crystal & symmetry & system & functional & remark & result \\
\hline
tantalum disilicide & P6₄22 & (101̄1) face, outer planes as cut: Si/Si/Si/Si at depths of 0.0/0.6/0.7/1.3 Å & rev-vdW-DF2 & not checked against measurements & surface energy (at mid-range chemical potentials) 2.21 J/m2; surface energy (Si-poor limit) 2.33 J/m2; surface energy (Si-rich limit) 2.09 J/m2 \\
F_Ti in C49-TiSi₂(021) (Si termination, site depth 1.3 Å) & - & axes a < c < b, F relaxes off the site & BEEF-vdW on rescaled rev-vdW-DF2 geometries & the same calculation in rev-vdW-DF2 missed its lab check on pure metals; the real surface would probably be partly covered by its own adatoms; a host atom moved far off its site; metastable, as the impurity lies lower away from the site & substitution energy (F taken from gaseous HF minus ½ H2, Ti returned to solid Ti) 2.33 eV; segregation energy (from the like site 4.5 Å deep, negative if this site is favored) -1.94 eV \\
pristine (100) surface of TiN & - & bis(ethylcyclopentadienyl)ruthenium adsorbed on a full inhibitor layer of 1-hexyne (bound by BuCCH → C6H9* + ½ H2; 5.6 per nm²), less one molecule per cell,, 1.78 nm² supercell & transition-state theory on r2SCAN+rVV10 & not checked against measurements; its electronic state is in doubt; with estimated vibrations & Arrhenius activation energy of molecular desorption (250 °C) 0.59 eV; log10 of the prefactor of molecular desorption in s⁻¹ (250 °C) 18.2; log10 of the rate constant of molecular desorption in s⁻¹ (150 °C) 11.2; log10 of the rate constant of molecular desorption in s⁻¹ (250 °C) 12.6 \\
O-atom transfer Ru(C₆H₆)(g) + N₂O(g) → RuO(C₆H₆)(g) + N₂(g) & - & - & PBE0-D3(BJ) on a saddle from the learned potential OrbMol-v2 & not checked against measurements; DFT didn't confirm this saddle & transition-state electronic energy relative to the separated reactants (triplet path, step 1 of 2) -14.4 kJ/mol \\
Al at the Σ5 (001) twist grain boundary in bcc Mo & - & substituting for Mo, 2.01 solute atoms per nm² & LAK + Landauer transport & the same calculation in r2SCAN missed its lab check on pure metals' clean boundaries; may not be converged & specific resistance added to the clean boundary's 0.1 fΩ m²; specific resistance 1.28 fΩ m²; mean electron reflection probability 60.5 %; Landauer conductance per area 0.4717 ×10¹⁵ S/m² \\
amorphous phase of In-Ga-Zn-O with 2:2:1 cation stoichiometry & - & Zn atom (bonded to 4 O; 3.65 Å from the defect) at interstitial H (charge +1; as a hydroxyl; nearest metals In at 2.5 Å, In at 2.7 Å, In at 2.7 Å, In at 2.7 Å and Zn at 2.7 Å) & r2SCAN & such values missed their lab check; a learned potential made the glass; includes a lasting rearrangement of the glass & quadrupole coupling C_Q of ⁶⁷Zn 15.9 MHz; field-gradient asymmetry η 0.46 \\
LuGa₃ & Pm3̄m & orientation-averaged, single crystal, diffuse surface scattering (p = 0) & r2SCAN + a Boltzmann size-effect model & not checked against measurements; its bulk resistivity comes from a calculation that missed its lab check & square-wire resistivity at 295 K (5 nm wide) 30.7 μΩ cm; square-wire resistivity at 295 K (10 nm wide) 21.4 μΩ cm; square-wire resistivity at 295 K (20 nm wide) 16.8 μΩ cm; square-wire resistivity at 295 K (50 nm wide) 14.1 μΩ cm \\
gas-phase electron–C₂H collision process yielding the CH⁺ fragment ion, a neutral C atom and 2 free electrons & - & parent molecule: ethynyl radical & PBE0-D3(BJ)//ωB97X-D3(BJ) & not checked against measurements & thermochemical threshold energy at 0 K 18.72 eV \\
aqueous cleavage of the B-O bond of B(OH)2-OH by H2O2 (keeping its O-O bond) & - & extra explicit waters: 3, etchant: 1 M, mechanism: associative & LC-ωPBE-D3(BJ)/SMD//B3LYP-D4 & this method missed its lab check; in ωB97M-V/SMD it lies below a neighboring minimum, so is no barrier from that side & Gibbs energy of the first transition state relative to the separated reactants (B-O forms and H transfer, 25 °C) 59.8 kJ/mol; Gibbs energy of the second transition state relative to the separated reactants (H transfer, 25 °C) 52.5 kJ/mol \\
extra Rh atom in fluorosilicate glass (SiOF) with 7% F & - & in charge state 0, mean value across supercells & PBEsol on r2SCAN geometries & not checked against measurements; the glass is a bond-switching model & barrier to migrate 10 Å from its lowest site 0.96 eV \\
the reaction CH3CCHC(CH3)O* → CH3CCHCCH3* + O* on Al-terminated RuAl(100) & - & - & rev-vdW-DF2 & - & C-O distance in the transition state (breaking bond) 2.10 Å; magnitude of the transition state's imaginary frequency (rigid slab) 213 cm-1; net Bader charge on the adsorbate in the transition state -2.57 e; zero-point correction to the forward barrier -0.06 eV \\
a Ge dangling bond (backed by two Ge and one O) near the interface of Al2O3 on Ge(001) & - & 0.3 Å into the Ge from interface 2, the lower (001) face of Ge against Al2O3, total charge 0, reaction: Ge• + H2 → Ge-H + H & r2SCAN + transition-state theory with a kT/h prefactor & one path at one site in one model; the released atom ends up bonded, not free; an end point may not be fully relaxed; more than one step, with one saddle converged; not checked against measurements & log10 of the zero-point-corrected reverse rate per second (at 125 °C) 5.7; log10 of the zero-point-corrected reverse rate per second (at 400 °C) 8.9 \\
surface reaction CH₃CH(CH₃)NCHCH₃_ads → CH₃CH(CH₃)NCCH₃_ads + H_ads on NiAl(110), Al/Ni termination & - & - & r2SCAN+rVV10//rev-vdW-DF2 & the same calculation in rev-vdW-DF2 missed its lab check & activation barrier from the adsorbed reactant 0.38 eV; energy of the transition state relative to the gas-phase reactant -0.73 eV \\
monoclinic gallia & - & defect pair of N at the O position and N at the O position, charge -1, spin 1/2, on the O site with 3 Ga at a mean 1.87 Å and the O site with 3 Ga at a mean 1.87 Å, about C2h symmetry, nucleus: O with 3 Ga at 1.83 to 1.97 Å, 2.95 Å from the atom with the most spin, mean of 4 alike & DD-PBE0 on HSE06 geometries & this charge is never the stable one & isotropic ¹⁷O hyperfine coupling a -1.03 MHz; axial ¹⁷O hyperfine coupling b (A∥ = a + 2b) -0.99 MHz; quadrupole coupling eQVzz/h of ¹⁷O 5.07 MHz; net spin on the atom (in its Voronoi cell) 0.004 electrons \\
tantalum metal & Im3̄m & random distribution of interstitial carbon, concentration of 12.0 per 100 host sites, no thermal vibrations, isotropic average & PBEsol + Kubo-Greenwood & not checked against measurements & residual resistivity 61.5 μΩ cm; residual resistivity per defect concentration 5.1 μΩ cm per % of sites \\
alpha-quartz silicon dioxide & - & Br at the O position, overall spin moment 0 μB when the defect charge is +1, 1 μB when it is 0 & HISS & such values missed their lab check & relaxation energy (charge +1, from the geometry of charge 0) 3.36 eV \\
dissociation of MoO(HCl)N* into MoON* and HCl* on Mo/N-terminated β-Mo₂N(001) & - & - & rev-vdW-DF2 & - & Mo-Cl distance in the transition state (breaking bond) 3.42 Å; magnitude of the transition state's imaginary frequency (rigid slab) 68 cm-1; net Bader charge on the adsorbate in the transition state -1.10 e; zero-point correction to the forward barrier -0.02 eV \\
organosilicate glass (SiCOH) with CH3/Si = 2/3 (Si₂₇C₁₈O₄₅H₅₄ model) & - & one N2 molecule, at rest in the lowest-energy site of one cell, centered 2.82 Å from the nearest atom of the pristine glass, shortest contact N–H 2.68 Å & r2SCAN+rVV10 & the glass is a bond-switching model & harmonic wavenumber of the guest with the glass held still (highest mode) 2490 cm-1; harmonic wavenumber of the guest with the glass held still (2nd highest mode) 110 cm-1; harmonic wavenumber of the guest with the glass held still (3rd highest mode) 90 cm-1; harmonic wavenumber of the guest with the glass held still (4th highest mode) 80 cm-1; harmonic wavenumber of the guest with the glass held still (5th highest mode) 80 cm-1; harmonic wavenumber of the guest with the glass held still (6th highest mode) 50 cm-1 \\
α-Al2O3 & R-3c & N on O's site, charge +2, spin 1/2, about C1 symmetry, nucleus: Al with 5 O at 1.75 to 2.08 Å and 1 N at 2.06 Å, 2.06 Å from the atom with the most spin & HSE06 & - & quadrupole coupling eQVzz/h of ²⁷Al 5.65 MHz; field-gradient asymmetry η 0.79; net spin on the atom (in its Voronoi cell) 0.007 electrons; net s spin on the atom (in its PAW sphere) -0.001 electrons; net d spin on the atom (in its PAW sphere) 0.004 electrons \\
surface reaction P2(ads) → 2 P(ads) on Si-terminated PtSi(011) (lattice constants b < a < c) & - & - & harmonic transition-state theory on r2SCAN+rVV10//rev-vdW-DF2 & the same calculation in rev-vdW-DF2 missed its lab check on barriers & log10 of the forward rate constant in s⁻¹ (200 °C) 3.7; log10 of the forward rate constant in s⁻¹ (300 °C) 5.4; log10 of the forward rate constant in s⁻¹ (400 °C) 6.5; log10 of the backward rate constant in s⁻¹ (300 °C, per site at unit coverages) 12.5 \\
aqueous conversion of [Ru(C3H2O4)(H2O)4] (octahedral, singlet, ligand bound by 2 carboxyl O) to [Ru(C3H2O4)(H2O)5] (octahedral, singlet, ligand bound by 1 carboxyl O) & - & balanced by liquid water; ligand, in any protonation state: malonate & LC-ωPBE-D3(BJ)/SMD//B3LYP-D4 with no outer waters & not checked against measurements & standard Gibbs energy change at 25 °C 22.0 kJ/mol \\
gas-phase reaction Si(SiH₃)Cl⁻ → Si(SiH₃)⁻ + Cl & - & - & ωB97M-V//ωB97X-D3(BJ) & not checked against measurements & dissociation energy at 0 K 4.31 eV \\
Al* on Rh(111) with 11.9 pre-adsorbed AlF* per nm² & - & surface cell area 1.01 nm² & rev-vdW-DF2 & this method missed its lab check on clean surfaces; the layer rearranges into a higher form than its reference, and a lower one may exist; the search may have missed a lower arrangement of the layer & formation energy (against Al(s)) 1.21 eV; change in adsorption energy from the clean surface (positive if weaker) 2.32 eV \\
O₂ adsorbate on a substrate-free WSe₂ monolayer & - & 0.66 intact molecules per nm² & r2SCAN+rVV10 & - & shortest nonbonded distance from adsorbate O to surface Se 3.59 Å; largest change in O-O bond length on adsorption 0.001 Å \\